First-principles data

K2S3 (Cmc2_1) / GGA-PBEsol (remark: without LO-TO splitting) / top zone-centre optical mode: 448 cm-1
Li2O (Pn-3m) / GGA-PBEsol / ρ_calc: 1.401 g/cm3 / average nearest-neighbor distance ⟨d_NN⟩: 1.792 Å / lattice constant a: 4.138 Å / ⟨d⟩ from the Li site to its 2 NNs: 1.792 Å; vs measured: Li2O (Fm-3m): density = 2013 kg/m³ (298 K)